Relaxed structures from a DFT study of the aqueous equilibrium [Ge(H2O)4]²⁺ + HPO4²⁻ ⇌ [Ge(H2PO4)(OH)(H2O)] + 2 H2O; ligand, in any protonation state: phosphate

They can include metastable forms and fragments. Learned potentials proposed many of the starting structures.

A dissolved species (1 Ge, 5 H, 6 O and 1 P atoms, singlet), relaxed in B3LYP-D4 in a continuum of water:
13
pbc="F F F"
Ge -1.027 -1.618 0.741
O 0.372 -1.348 -0.595
P 1.302 -0.146 -0.875
O 2.413 -0.367 -1.823
O 1.834 0.387 0.516
O 0.242 0.951 -1.399
O -0.264 -0.326 1.872
O -2.097 -0.071 -0.334
H -0.366 -0.544 2.813
H -1.469 0.558 -0.759
H 0.612 1.825 -1.613
H -2.691 0.46 0.225
H 1.139 0.238 1.231

A dissolved species (1 Ge, 7 H, 7 O and 1 P atoms, singlet), relaxed in B3LYP-D4 in a continuum of water:
16
pbc="F F F"
Ge -0.788 -0.884 1.219
O -0.539 0.973 0.633
P 0.158 1.581 -0.6
O -0.921 1.279 -1.761
O 1.419 0.686 -0.935
O 0.523 3.011 -0.527
O -2.264 -0.91 -0.62
O 1.113 -0.282 2.644
O 0.498 -1.541 -0.015
H 1.109 -2.164 0.412
H -2.255 -1.767 -1.077
H 1.857 0.028 2.1
H 1.462 -1.047 3.131
H 1.236 -0.278 -0.671
H -1.948 -0.256 -1.279
H -0.66 1.569 -2.652

A dissolved species (1 Ge, 3 H, 5 O and 1 P atoms, singlet), relaxed in B3LYP-D4 in a continuum of water:
10
pbc="F F F"
Ge -1.695 0.325 0.573
O -1.026 -0.561 -1.047
P 0.037 -1.445 -0.281
O 0.061 -2.891 -0.571
O -0.373 -0.998 1.178
O 1.486 -0.849 -0.59
O -0.039 1.713 0.348
H 1.555 0.109 -0.418
H -0.179 2.381 -0.35
H 0.173 2.216 1.157

A dissolved species (1 Ge, 5 H, 6 O and 1 P atoms, singlet), relaxed in B3LYP-D4 in a continuum of water:
13
pbc="F F F"
Ge 0.121 -0.924 -1.843
O -0.823 0.518 -0.929
P -0.571 1.007 0.523
O -0.863 -0.054 1.532
O -1.384 2.345 0.758
O 0.909 1.562 0.575
O 1.71 -0.373 -1.015
O -0.449 -2.152 -0.119
H -2.303 2.217 1.049
H 1.498 0.954 0.04
H 2.513 -0.779 -1.379
H -0.609 -1.55 0.661
H 0.251 -2.773 0.147

A dissolved species with 12 outer waters (1 Ge, 29 H, 18 O and 1 P atoms, singlet), relaxed in B3LYP-D4 in a continuum of water:
49
pbc="F F F"
Ge 1.13 0.965 -1.995
O 0.89 2.055 -0.404
P 0.734 1.819 1.118
O 0.249 0.412 1.4
O -0.236 2.908 1.688
O 2.076 2.153 1.841
O 2.779 0.318 -1.426
O 0.061 -0.591 -0.997
H -1.248 2.792 1.423
H 2.892 1.591 1.499
H 3.037 -0.477 -1.951
H 0.13 -0.433 -0.011
H 0.361 -1.517 -1.236
O -2.651 2.542 1.094
H -2.714 2.447 0.108
H -2.739 1.617 1.442
O 1.345 -1.17 3.318
H 0.918 -0.596 2.635
H 0.792 -1.965 3.362
O 3.886 -1.538 2.4
H 3.907 -2.326 1.837
H 2.955 -1.485 2.737
O 0.665 -2.949 -2.014
H -0.139 -2.961 -2.599
H 0.616 -3.749 -1.469
O -2.446 -0.004 2.035
H -1.495 0.028 1.794
H -2.869 -0.631 1.41
O -2.522 -0.543 -1.933
H -3.075 -0.943 -1.225
H -1.615 -0.53 -1.547
O -2.73 2.2 -1.615
H -3.534 2.532 -2.041
H -2.73 1.226 -1.783
O 3.14 -2.024 -2.9
H 2.297 -2.45 -2.623
H 3.837 -2.632 -2.61
O -1.565 -2.642 -3.526
H -2.021 -1.927 -3.021
H -2.192 -3.381 -3.543
O 3.976 0.769 0.922
H 3.987 -0.085 1.424
H 3.587 0.547 0.03
O 0.63 5.577 2.08
H 0.306 4.664 1.935
H -0.171 6.122 2.076
O -3.877 -1.646 0.231
H -3.787 -2.609 0.312
H -4.829 -1.476 0.321

A dissolved species with 12 outer waters (1 Ge, 31 H, 19 O and 1 P atoms, singlet), relaxed in B3LYP-D4 in a continuum of water:
52
pbc="F F F"
Ge -1.673 -1.838 1.46
O -1.557 -0.016 0.72
P -1.147 0.558 -0.645
O -2.502 0.774 -1.427
O -0.323 -0.539 -1.424
O -0.347 1.826 -0.569
O -4.364 -1.41 -1.054
O 0.228 -1.548 2.184
O -0.936 -2.645 -0.099
H -1.634 -3.135 -0.597
H -3.871 -2.232 -1.25
H 0.952 -1.338 1.496
H 0.558 -2.378 2.659
H -0.492 -1.467 -1.031
H -3.73 -0.687 -1.223
H -2.398 1.14 -2.38
O -2.166 1.755 -3.79
H -1.298 2.226 -3.663
H -1.994 1.063 -4.448
O 0.41 2.825 1.904
H 0.093 2.459 1.047
H 0.3 2.093 2.56
O 1.054 -3.844 3.129
H 1.121 -4.214 2.21
H 1.958 -3.845 3.478
O 3.078 3.061 1.319
H 2.137 3.015 1.627
H 3.598 2.667 2.036
O 2.362 1.281 -0.668
H 1.401 1.501 -0.646
H 2.761 1.901 -0.012
O 2.21 -1.148 0.553
H 2.142 -1.799 -0.163
H 2.278 -0.268 0.096
O 2.621 1.899 -3.345
H 2.641 1.063 -3.834
H 2.635 1.638 -2.391
O 0.126 0.801 3.745
H 0.857 0.796 4.382
H 0.203 -0.052 3.264
O 0.083 3.043 -3.043
H -0.06 2.725 -2.124
H 0.955 2.652 -3.285
O 0.942 -4.555 0.503
H 0.298 -3.851 0.238
H 1.754 -4.352 0.013
O -2.96 -3.85 -1.531
H -2.762 -4.085 -2.452
H -3.36 -4.647 -1.148
O -1.121 5.008 2.596
H -0.497 5.745 2.672
H -0.562 4.232 2.349
